Computed values

- Ru on the Al site at the Σ3 (111)[1-10] symmetric tilt grain boundary of CsCl-type NiAl, 1.76 solute atoms per nm²: RPBE (remark: not checked against measurements) segregation energy from the same sort of site in bulk NiAl (negative if bound) (most stable site) -0.47 eV